First-principles data

Task: estimate the PBEsol result for the zinc scandium indium nitride ZnSc2InN (space group P4/mmm).
Answer: formation energy -0.8 eV per atom

Q: What does PBEsol give for CsTiO6I (space group P312)?
A: The computed smallest direct gap is 1.884 eV.

Q: What does HSEsol give for Zn4SSeTe2 (space group Cm)?
A: The computed band gap is 1.3 eV.

Q: What does HISS+SOC give for ordered Zn0.2Cd0.2Hg0.6S0.2Te0.8 (space group Cm)?
A: The hole mass (harmonic mean over directions) is 0.119 m_e.

Task: estimate the r²SCAN result for the barium hafnium iron oxide Ba2HfFeO6 (space group Fm-3m).
Answer: volume 13 Å³ per atom

Q: What does r²SCAN give for MgZn3W4O16 (space group P2)?
A: The lowest optical phonon at the zone centre (negative if imaginary) is 88.85 cm⁻¹, the mean electronic relative permittivity is 4.697 and the long-wavelength refractive index (mean over directions) is 2.167.

Task: estimate the r2SCAN+D3(BJ)-ATM result for Mg2Sb2O7 (space group C2/m).
Answer: static dielectric constant 10

Task: estimate the r²SCAN result for Ca2CuO2I (space group R-3m).
Answer: hole mass (harmonic mean over directions) 0.729 m_e

Task: estimate the MACE-MPA-0+D3(BJ) (machine-learned potential) result for Ca3SiO5 (space group P-43m) (remark: without LO-TO splitting).
Answer: highest zone-center phonon frequency 910 cm⁻¹

Q: What does LAK give for the In-Ir-Ag compound In3Ir2Ag (space group P4/mmm) (keeping the Cd3Ir2Ag lattice)?
A: The density of states within about 0.2 eV of the Fermi level is 0.549 states/eV per atom.

Task: estimate the r²SCAN result for ordered SrZn2In0.5Ga0.5Ge (space group Amm2) (remark: without LO-TO splitting).
Answer: highest zone-center phonon frequency 224 cm⁻¹

Q: What does PBEsol give for Ag2Cu2TiS4 (space group I-42m)?
A: The bulk modulus is 73 GPa.

Q: What does PET-OMat-S (machine-learned potential) give for the niobium germanide NbGe2 (space group I4/mmm)?
A: The volume is 17 Å³ per atom.

Task: estimate the r²SCAN result for CrRh2Sn (space group I4/mmm) (+1% uniaxial strain along [110]).
Answer: net magnetic moment 0.0 μB per atom

Task: estimate the PBEsol result for In2GaGe3 (space group Pm) (remark: doubtful: the differences between the cells may be largely numerical noise or rounding).
Answer: highest zone-centre vibration of the computed cell 154.0 cm⁻¹

Task: estimate the MS-B86bl result for the Rh-Ga compound RhGa2 (space group I4/mcm).
Answer: volume 16 Å³ per atom

Task: estimate the r2SCAN+D3(BJ)-ATM result for K2SnCl2I4 (space group C2/m).
Answer: hole mass (harmonic mean over directions) 0.860 m_e

Q: What does LDA give for Sc3AsSe3Te3 (space group R3m)?
A: The formation energy is -1.2 eV per atom.

Q: What does PBEsol give for the yttrium scandium indium nitride YScIn2N4 (space group I4/mmm) (under 8 GPa pressure) (remark: without LO-TO splitting)?
A: The highest zone-center phonon frequency is 514 cm⁻¹.

Task: estimate the SevenNet-l3i5+D3(BJ) (machine-learned potential) result for Al2Ti4O11 (space group P-1).
Answer: formation energy -2.9 eV per atom

Q: What does PBEsol give for the ruthenium silicide Ru2Si (space group Fm-3m)?
A: The density of states within about 0.2 eV of the Fermi level is 1.104 states/eV per atom, the mean Fermi velocity is 5.028 10⁵ m/s, the Drude plasma energy (mean over directions) is 7.766 eV and the resistivity times mean free path, ρλ (mean over directions) is 4.849 10⁻¹⁶ Ω m².

Q: What does optPBE-vdW give for B2 MnRh?
A: The net magnetic moment is 2.0 μB per atom.

Task: estimate the HSE06 result for ordered InP0.75As0.25 (space group Amm2).
Answer: computed band gap 1.1 eV

Task: estimate the WC result for the Y-Au-In compound Y3Au2In (space group P4/mmm) (remark: without LO-TO splitting).
Answer: highest zone-center phonon frequency 174 cm⁻¹